Simulation summary

Formula; Theory; Remark; log10 of the rate constant of the forward reaction in s⁻¹ at 200 °C; log10 of the rate constant of the forward reaction in s⁻¹ at 300 °C; log10 of the rate constant of the forward reaction in s⁻¹ at 400 °C; log10 of the reverse rate constant in s⁻¹ at 300 °C, per site at unit coverages
surface reaction Ir(CH2CH)(C2H4)_ads → Ir(C2H4)_ads + CH2CH_ads over Ir(100); harmonic transition-state theory on r2SCAN+rVV10//rev-vdW-DF2; the same calculation in rev-vdW-DF2 missed its lab check on barriers; 10.9; 11.2; 11.4; 8.1